Mn3Ir in Pm-3m, (111) surface, 4.1 Å film by HISS => calculated bandgap 0.00 eV [measured: bulk Mn3Ir (L12 (AuCu3 type), Pm-3m): band gap 0 eV (metallic, no gap)]
scandium indium oxide Sc9In3O2 in P-3m1, bromine incorporated on the oxygen sublattice, 1/4 substitution by DFT (PBEsol) => electronic DOS in a window of about ±0.4 eV centered on the Fermi energy 0.895 states/eV per atom
potassium strontium cadmium oxide K2SrCd2O4 in C2/m, neutral native oxygen interstitial, 27-atom supercell, elemental reference states by DFT (r2SCAN) => ΔEf 0.44 eV
Ba2Y2LiCuSe6 in Pm by PET-OMAD-S (machine-learned potential) => average volume per atom 26.5 Å³/atom
scandium ruthenium silicide Sc4Ru3Si in P4/mmm, (1 1 0) surface plane, 11.4 Å thick film by DFT (PBEsol) => electronic DOS in a window of about ±0.2 eV centered on the Fermi energy 0.619 states/eV per atom
strontium nickel copper phosphide Sr2NiCuP2 in P-6m2, neutral native phosphorus interstitial, 24-atom host supercell by hybrid DFT (HSE06) => electronic DOS in a window of about ±0.4 eV centered on the Fermi energy 0.177 states/eV per atom
LaCo2 in P6/mmm, (11-20) surface, 5.8 Å film by PBEsol+DMFT => highest long-lived on-site d-electron moment in the paramagnetic (PM) phase 1.008 μB, instantaneous d-shell moment (maximum over sites) 1.637 μB, ratio of the quasiparticle effective mass to the band mass 2.670
hafnium nickel arsenide HfNi7As2 in I4/mmm, (1 0 0) surface plane, 7.4 Å thick film by hybrid DFT (HSE06) => calculated bandgap 0.00 eV
Cr-Ir compound CrIr4 in I4/m, (0 0 1) surface plane, 9.4 Å thick film by MS1 => work function Φ 5.29 eV
ZrO2 (zirconium dioxide) in Pbcn by DFT (r2SCAN) => direction-averaged hole mass mh (harmonic mean) 2.100 m0, Hill-averaged shear modulus GH 63.15 GPa, modulus of elasticity (Hill average) 165.1 GPa, Hill-averaged Poisson ratio 0.308, longitudinal sound velocity vl (polycrystalline) 6.439 km s⁻¹, isotropic aggregate VS 3.394 km s⁻¹ [measured: ZrO2 (monoclinic, P21/c): shear modulus 96 GPa (polycrystal, 298 K); ZrO2 (phase not stated): Young's modulus 210 GPa (ceramic, sintered), Poisson's ratio 0.3 (commercial gauge block ceramic), longitudinal speed of sound 7020 m/s (ceramic, sample density 5.70 g/cm3), transverse speed of sound 3660 m/s (ceramic, sample density 5.70 g/cm3)]
palladium iron telluride PdFeTe2 in P-3m1 by DFT (LDA) (remark: doubtful) => Hill-averaged shear modulus GH 34.76 GPa, modulus of elasticity (Hill average) 91.90 GPa, stiffness matrix element C11 131.5 GPa, stiffness matrix element C12 64.64 GPa, stiffness matrix element C13 61.16 GPa, stiffness matrix element C33 137.1 GPa
L12 Pt3Ag in Pm-3m, (311) surface, 5.9 Å film by optB88-vdW => electronic DOS in a window of about ±0.2 eV centered on the Fermi energy 1.158 states/eV per atom